chlorine-covered Si(001) with a (2×1) reconstruction, reaction GeCl2(g) + Cl* → GeCl3* (insertion in a surface bond) at a surface Si atom, A_cell = 2.36 nm² by transition-state theory on HSE06-D3(BJ)//r2SCAN+rVV10 (remark: not checked against measurements) → log10 of the rate of crossing the barrier in s⁻¹ (from the gas at 1 Torr, per free site, 400 °C) -3.1, log10 of the rate of crossing the barrier in s⁻¹ (from the gas at 1 Torr, per free site, 600 °C) -2.0, log10 of the rate of crossing the barrier in s⁻¹ (from the gas at 1 Torr, per free site, 800 °C) -1.4, log10 of the rate of crossing the barrier in s⁻¹ (from the gas at 1 Torr, per free site, 1000 °C) -0.9, log10 of the rate constant of crossing the barrier in s⁻¹ (from the adsorbed state, 400 °C) 4.9, log10 of the rate constant of crossing the barrier in s⁻¹ (from the adsorbed state, 600 °C) 6.5
a-SiO2 surface, OH coverage 4.1 nm⁻², reaction O-H* + SiMe3Cl → O-SiMe3* + HCl (first ligand exchange), in-plane supercell area 1.45 nm² by transition-state theory on RPBE//r2SCAN+rVV10 (remark: r2SCAN+rVV10 missed its lab check on barriers; one patch of a glass that a learned potential made; the reference surface relaxed to a lower form) → log10 of the rate of crossing the barrier in s⁻¹ (from the gas at 1 Torr, per free site, 100 °C) -20.6, log10 of the rate of crossing the barrier in s⁻¹ (from the gas at 1 Torr, per free site, 200 °C) -16.2, log10 of the rate of crossing the barrier in s⁻¹ (from the gas at 1 Torr, per free site, 300 °C) -13.4, log10 of the rate of crossing the barrier in s⁻¹ (from the gas at 1 Torr, per free site, 400 °C) -11.3